DFT results

According to DFT-PBEsol, tetragonal (P42/nmc) HfO2 co-doped with La on 3.12% and Al on 3.12% of the cation sites, with compensating vacancies on 1.56% of the O sites (stress-free, Hf30LaAlO63 SQS supercell, one configuration) (remark: not checked against measurements; the tetragonal cell is distorted, and is tetragonal only on average) has a shortest pseudocubic lattice parameter of 5.071 Å, a second-longest pseudocubic lattice parameter of 5.094 Å and a longest edge of the pseudocubic cell of 5.105 Å.